DFT results

Calculations on the aqueous equilibrium [Zr(OH)4(H2O)2] + Cl⁻ + H⁺ ⇌ [ZrCl(OH)3(H2O)2] + H2O with r²SCAN-D4/SMD//B3LYP-D4 with 12 explicit outer waters (remark: not checked against measurements, and ωB97M-V/SMD's mean absolute error on binding constants is 1.8 log units) yield a base-10 logarithm of the equilibrium constant at 25 °C of -0.1.
With DFT (r2SCAN), we obtain for Y-substituted wurtzite Al0.67Sc0.33N (16.7% cation-site substitution) ((0001) thin film under -2% biaxial strain, one quasirandom Al24Sc16Y8N48 supercell) (remark: the same calculation in r2SCAN+rVV10 missed its lab check) an ε∞,⊥ of 5.36 and a high-frequency dielectric constant parallel to the c axis of 5.51.
Calculations on the gas-phase protolysis Cu(dmap)2 + HCl → Cu(dmap)Cl + Hdmap (Hdmap: 1-dimethylamino-2-propanol, dmap: 1-dimethylamino-2-propoxide) with PW6B95-D3(BJ)//ωB97X-D3(BJ) (remark: the same calculation in ωB97M-V missed its lab check on transition metals' reaction enthalpies) yield a ΔH_rxn at 298 K of -13.7 kJ/mol.
With RPBE//PBE0-D3(BJ), we obtain for the gas-phase reaction HF → F + H (remark: not checked against measurements) an enthalpy of reaction at 298 K of 553.2 kJ/mol.